HgZnMg<sub>2</sub>Se<sub>2</sub>Te<sub>2</sub> in Amm2 / GGA-PBEsol / longitudinal acoustic velocity (polycrystalline average): 3.543 km s⁻¹ / transverse acoustic velocity v<sub>T</sub> in polycrystalline form: 1.712 km s⁻¹ / θ<sub>D</sub> from the mean sound velocity: 186.7 K
Zn<sub>2</sub>AuTi in F-43m / PET-OMat-S (machine-learned potential) (remark: without LO-TO splitting) / highest-frequency Γ mode without LO–TO splitting: 203 1/cm
Zn<sub>4</sub>CdMgS<sub>6</sub> in R3, neutral S vacancy (VS) (next to 1 Cd, 1 Mg and 2 Zn), relative to the pure elements, supercell of 48 atoms / r²SCAN / energy of formation: 3.3 eV
Ru<sub>2</sub>ZrBa<sub>3</sub>O<sub>9</sub> in P6<sub>3</sub>/mmc, S on the O site (SO) (next to 2 Ru), substituted fraction x = 1/18 / HSE (remark: doubtful: the cell isn't fully relaxed) / ΔE<sub>sub</sub>: 1.9 eV